Computed values

Calculations on In3Al2NSb4 (R3m) with LAK yield a DOS within ~0.2 eV of EF of 0.147 states/eV per atom. Calculations on Ru4SiPd (P-6m2) with PBE (remark: doubtful) yield a DOS within ~0.2 eV of EF of 1.194 states/eV per atom. Calculations on δ′-niobium(III) nitride (P63/mmc) (under 15 GPa pressure) with r²SCAN yield a DOS within ~0.2 eV of EF of 0.173 states/eV per atom and an average band velocity magnitude at EF of 4.693 10⁵ m/s. Calculations on ordered Si0.5Ge0.5 (P63/mmc) with PBE yield a DOS within ~0.2 eV of EF of 0.368 states/eV per atom, an average band velocity magnitude at EF of 11.33 10⁵ m/s, an energy relative to the Cm phase of 329.1 meV per atom, a Voigt–Reuss–Hill shear modulus of 25.77 GPa and an E_Hill of 68.98 GPa.